Computed values

CaMoO4 (I41/amd, No. 141) (T = 300 K) was studied in r2SCAN, where its median mean free path of heat-carrying phonons equals 11 nm, its median heat-carrier speed equals 2.7 km/s and its τ_median of heat-conducting phonons equals 3.5 ps.
NaClO3 (P213, No. 198) was studied in r2SCAN, where its Na phonon band center equals 168 cm-1, its Cl phonon band center equals 490 cm-1 and its O phonon band center equals 421 cm-1.
Within r²SCAN+U and HSE06, CaLaMnSnO6 (P1, No. 1) is found to have a static relative permittivity of 19.8.
MgCdTe2 (Pmc21, No. 26) was studied in r2SCAN (remark: signs depend on the cell's orientation), where its frequency-doubling coefficient d33 equals -30.1 pm/V, its frequency-doubling coefficient d32 equals 13.2 pm/V and its frequency-doubling coefficient d31 equals 12.8 pm/V.
YZn3As3 (P63/mmc) was studied in r2SCAN, where its atomic volume equals 21.3 A^3/atom.
SrMg2(AsO4)2 (P-1, No. 2) (T = 300 K) was studied in r2SCAN, where its grain-interior phonon thermal conductivity parallel to a at 100 nm grain size equals 2.6 W/(m K), its phonon thermal conductivity in the b direction inside one 100 nm grain equals 1.7 W/(m K) and its lattice thermal conductivity along the c axis within a single 100 nm grain equals 1.9 W/(m K).
Within r²SCAN+U, β-CoB4O7 (T = 300 K) is found to have a grain-interior phonon thermal conductivity parallel to a at 100 nm grain size of 9.8 W/(m K), a phonon thermal conductivity in the b direction inside one 100 nm grain of 9.9 W/(m K) and a lattice thermal conductivity along the c axis within a single 100 nm grain of 14 W/(m K).
Within r2SCAN, Zn3InGaO6 (R3m, No. 160) (remark: signs depend on the cell's orientation) is found to have an e15 of -0.10 C/m², an e22 of 0.09 C/m², an e31 of -0.07 C/m² and an e33 of 0.37 C/m².
P-type carriers in CdZn3Se4 (P-43m, No. 215) was studied in r²SCAN + SOC, where its 600 K Seebeck coefficient when doped to 1e+18 carriers per cubic centimeter equals 617 μV K⁻¹, its 600 K Seebeck coefficient when doped to 1e+19 carriers per cubic centimeter equals 420 μV K⁻¹, its 600 K Seebeck coefficient when doped to 1e+20 carriers per cubic centimeter equals 232 μV K⁻¹ and its 600 K Seebeck coefficient when doped to 1e+21 carriers per cubic centimeter equals 96 μV K⁻¹.
Conduction electrons in C11H16N2O6Zn (P1, No. 1) was studied in r²SCAN + SOC (remark: The electrons are so heavy that they may hop rather than move in bands, which the calculation assumes), where its 300 K Seebeck coefficient when doped to 1e+18 carriers per cubic centimeter equals -731 μV K⁻¹, its 300 K Seebeck coefficient when doped to 1e+19 carriers per cubic centimeter equals -533 μV K⁻¹, its 300 K Seebeck coefficient when doped to 1e+20 carriers per cubic centimeter equals -334 μV K⁻¹ and its 300 K Seebeck coefficient when doped to 1e+21 carriers per cubic centimeter equals -130 μV K⁻¹.
Ca2Bi2O2S3 (C2/m, No. 12) was studied in HSE06 + SOC, where its intrinsic carrier conc. (T = 900 K) equals 2e+15 cm^-3.
Within HSE06 + SOC, electrons in KNbF6 (P42/mcm) (remark: The electrons are so heavy that they may hop rather than move in bands, which the calculation assumes) is found to have a 600 K Seebeck coefficient when doped to 1e+18 carriers per cubic centimeter of -877 μV K⁻¹, a 600 K Seebeck coefficient when doped to 1e+19 carriers per cubic centimeter of -678 μV K⁻¹, a 600 K Seebeck coefficient when doped to 1e+20 carriers per cubic centimeter of -480 μV K⁻¹ and a 600 K Seebeck coefficient when doped to 1e+21 carriers per cubic centimeter of -279 μV K⁻¹.
Conduction electrons in Lu2Ge2O7 (P41212, No. 92) was studied in HSE06 + SOC, where its 300 K Seebeck coefficient when doped to 1e+18 carriers per cubic centimeter equals -378 μV K⁻¹, its 300 K Seebeck coefficient when doped to 1e+19 carriers per cubic centimeter equals -190 μV K⁻¹ and its 300 K Seebeck coefficient when doped to 1e+20 carriers per cubic centimeter equals -57 μV K⁻¹.
MnSbS2Br (C2/m) was studied in r²SCAN+rVV10, where its magnetization M equals 0.00 μB per atom.
Holes in NaMgBO3 (C2/c) was studied in HSE06 + SOC, where its 300 K Seebeck coefficient when doped to 1e+18 carriers per cubic centimeter equals 627 μV K⁻¹, its 300 K Seebeck coefficient when doped to 1e+19 carriers per cubic centimeter equals 430 μV K⁻¹, its 300 K Seebeck coefficient when doped to 1e+20 carriers per cubic centimeter equals 238 μV K⁻¹ and its 300 K Seebeck coefficient when doped to 1e+21 carriers per cubic centimeter equals 90 μV K⁻¹.
Within r2SCAN, PtSc6O12 (R-3, No. 148) is found to have an average on-site harmonic force constant for platinum of 739 N/m, an average on-site harmonic force constant for scandium of 214 N/m and an average on-site harmonic force constant for oxygen of 196 N/m.